Computed values

Within r2SCAN, Y10Ir3Pd27 [I4/m, tetragonal] is found to have a bulk modulus K of 144 GPa.
Sc6Pd16Al7 [Fm-3m, cubic] was studied in r2SCAN, where its formation energy from the elements equals -0.93 eV/atom.
Within r2SCAN, C11b niobium disilicide is found to have a magnetic moment of 0.00 μ_B/atom.
Within r2SCAN, titanium oxide sulfate [Pnma, orthorhombic] is found to have a D_calc of 3.12 g cm⁻³, an E_hull (compound itself excluded from the hull) of 22 meV atom⁻¹ and a cohesive energy per atom of 5.32 eV/atom. Measurements on TiO(SO4) (orthorhombic, Pmn21) find a density of 2.96 g/cm³.
Ti4Al2C3 [R-3m, rhombohedral] was studied in r2SCAN, where its magnetic moment equals 0.00 μ_B/atom.
the ordered In0.25Al0.75P (010) surface [Pmc21, orthorhombic] was studied in r2SCAN, where its surface formation energy equals 1.09 J/m².
D019 MgCd3 [P63/mmc] was studied in r²SCAN+rVV10, where its shear elastic modulus equals 18.6 GPa and its modulus of elasticity in tension equals 50.4 GPa. In experiments on it, the shear modulus is 11 GPa (Voigt average from measured stiffnesses).
Within r2SCAN, LiSiB [Pnma, orthorhombic] is found to have a magnetic moment of 0.00 μ_B/atom.
The (110) surface of Ho2InGe2 [P4/mbm] was studied in r2SCAN, where its surface formation energy equals 0.96 J/m².
Na2Sr3(O2)4 [C2/m, monoclinic] was studied in HSE06, where its formation energy from the elements equals -1.64 eV/atom.
Within r²SCAN+rVV10, ordered Ga0.4Al0.6Sb [Imm2, orthorhombic] is found to have a computed min. direct gap of 1.32 eV.
Within r2SCAN, HfSbN [R-3m, rhombohedral] is found to have a bulk modulus K of 45 GPa.